Calculated properties

Ti4TaRu3Al2 in P4mm by DFT-PBEsol -> density of states within about 0.2 eV of the Fermi level 0.920 states/eV per atom, shear modulus (Hill average) 66.44 GPa, Young's modulus (Hill average) 176.2 GPa, elastic constant C11 314.9 GPa, elastic constant C12 105.2 GPa, elastic constant C13 144.0 GPa
Ca2Ag3Ga in Cm by DFT-PBEsol -> density of states within about 0.2 eV of the Fermi level 0.548 states/eV per atom, shear modulus (Hill average) 18.73 GPa, Young's modulus (Hill average) 50.80 GPa, Drude plasma energy (mean over directions) 4.003 eV, resistivity times mean free path, ρλ (mean over directions) 15.95 10⁻¹⁶ Ω m², Poisson's ratio (Hill average) 0.356
CaRuAs in P-6m2 by DFT-r2SCAN -> density of states within about 0.2 eV of the Fermi level 0.855 states/eV per atom, Drude plasma energy (mean over directions) 5.125 eV, Drude plasma energy (in the basal plane) 6.024 eV, Drude plasma energy (along c) 2.494 eV, resistivity times mean free path, ρλ (mean over directions) 10.15 10⁻¹⁶ Ω m², resistivity times mean free path, ρλ (in the basal plane) 7.676 10⁻¹⁶ Ω m²
NiMn in R-3m by DFT-HSE06 -> density of states within about 0.2 eV of the Fermi level 0.335 states/eV per atom, spin polarisation near the Fermi level -29.28 %, largest spin moment on one atom 4.046 μB
PtB in I41/amd by vdW-DF-C09 -> density of states within about 0.2 eV of the Fermi level 0.471 states/eV per atom
PtAl3 in P21/m by DFT-HSE06 (remark: doubtful: the k-mesh, or the interpolation on it, may be too coarse) -> density of states within about 0.2 eV of the Fermi level 0.247 states/eV per atom
TiSnSe4 in C2/m, +1.2% biaxial strain in the (100) plane by r2SCAN+D3(BJ) -> density of states within about 0.2 eV of the Fermi level 0.260 states/eV per atom, energy relative to the unstrained cell 1.951 meV/atom, mean in-plane stress, positive in tension 1.164 GPa
ZrTiMo in I4mm by DFT-PBEsol -> density of states within about 0.2 eV of the Fermi level 1.534 states/eV per atom, mean Fermi velocity 2.520 10⁵ m/s, elastic constant C11 222.0 GPa, elastic constant C12 89.30 GPa, elastic constant C13 93.48 GPa, elastic constant C33 181.1 GPa
Nb6SbAl in Pm-3, on the lattice of Nb6WAl by r2SCAN+D3(BJ)+SOC -> density of states within about 0.2 eV of the Fermi level 1.232 states/eV per atom
LaCuGaAl2 in Imm2, on the lattice of LaPdGaAl2 by MS2 -> density of states within about 0.2 eV of the Fermi level 0.291 states/eV per atom
Zr2CoNi in P21/m by DFT-r2SCAN -> density of states within about 0.2 eV of the Fermi level 0.818 states/eV per atom
NbCoGa2 in P4/mmm, -3% uniaxial strain along [100], other dimensions held by HSE12s -> density of states within about 0.2 eV of the Fermi level 0.355 states/eV per atom, spin polarisation near the Fermi level -35.94 %, largest spin moment on one atom 1.785 μB
Zr3Cd in Pm-3m by DFT-PBEsol -> density of states within about 0.2 eV of the Fermi level 0.920 states/eV per atom, mean Fermi velocity 2.895 10⁵ m/s, Drude plasma energy (mean over directions) 3.576 eV, resistivity times mean free path, ρλ (mean over directions) 15.50 10⁻¹⁶ Ω m²
TaCr2 in Fd-3m, +2% uniaxial strain along [111] by DFT-r2SCAN -> density of states within about 0.2 eV of the Fermi level 0.856 states/eV per atom, energy relative to the unstrained cell 4.302 meV/atom, uniaxial stress, positive in tension 5.094 GPa
ZrRh2Cu in Fm-3m, on the lattice of NbRh2Cu by HISS+SOC -> density of states within about 0.2 eV of the Fermi level 0.418 states/eV per atom, mean Fermi velocity 6.159 10⁵ m/s
Sc2TeSe in P-6m2 by rev-vdW-DF2 -> density of states within about 0.2 eV of the Fermi level 0.744 states/eV per atom, mean Fermi velocity 2.746 10⁵ m/s